With transition-state theory on r²SCAN+rVV10, we obtain for the reaction SiMe3(NMe2) → SiMe3* + NMe2* (opening one of the surface's Si-O bonds; SiMe3(NMe2) = (dimethylamino)trimethylsilane) on a-SiO2 with a Si-CH3 coverage of 4.1 nm⁻² (cell footprint 1.45 nm², gas pressure set to 10 Pa) (remark: this method missed its lab check on sticking probabilities; a higher saddle may lie on the way; an unconfirmed saddle; may include the release of crowding strain; one patch of a glass that a learned potential made; the product can fall back, so it assumes a further step that takes 1 s; the slab may have a lower form; with estimated vibrations) a log10 of the net rate per site in s⁻¹, ignoring competing reactions (150 °C) of -26.8, a log10 of the net rate per site in s⁻¹, ignoring competing reactions (250 °C) of -24.6, a log10 of the net rate per site in s⁻¹, ignoring competing reactions (350 °C) of -23.1 and a log10 of the net rate per site in s⁻¹, ignoring competing reactions (450 °C) of -21.9.